* hexagonal NaLiO2 (space group P6_3/mmc): r2SCAN+D4 calculated smallest direct gap 2.282 eV
* triclinic CdGe2O5 (space group P-1), substitutional Bi on the Cd site, 1 in 4: r²SCAN lattice constant a 5.422 Å, lattice constant b 5.608 Å, lattice constant c 6.977 Å, mean distance from the doped site to its 8 nearest neighbours 2.504 Å, change in volume per atom 3.400 %
* rhombohedral In6GaN2As5 (space group R3m), neutral As vacancy (site 2 of 5), 42-atom cell: GGA-PBEsol density of states within about 0.4 eV of the Fermi level 0.162 states/eV per atom
* monoclinic MgCd6Te7 (space group Cm), substitutional Sb on the Cd site (site 3 of 3), 1 in 12: r²SCAN lattice constant a 8.048 Å, lattice constant b 32.58 Å, lattice constant c 4.637 Å, mean distance from the doped site to its 4 nearest neighbours 3.111 Å, change in volume per atom 1.368 %
* trigonal FeCoAl (space group P3m1), neutral Fe vacancy (8-fold site), 36-atom cell: r2SCAN+rVV10 (remark: doubtful) net spin moment of the cell 40.1 μB
* tetragonal LaCu2BiO2Se2 (space group P4mm), substitutional Sb on the Se site (site 2 of 2), 1 in 8: mBEEF (remark: doubtful) net spin moment of the cell 0.333 μB, largest spin moment on one atom 0.039 μB
* tetragonal TiTa4Mn5 (space group P4/mmm): GGA-PBEsol density of states within about 0.2 eV of the Fermi level 0.616 states/eV per atom, shear modulus (Hill average) 100.9 GPa, Young's modulus (Hill average) 266.0 GPa, elastic constant C11 458.1 GPa, elastic constant C12 139.6 GPa, elastic constant C13 135.8 GPa
* B2 CaHg, (110) slab, 10.5 Å film: r²SCAN density of states within about 0.2 eV of the Fermi level 0.666 states/eV per atom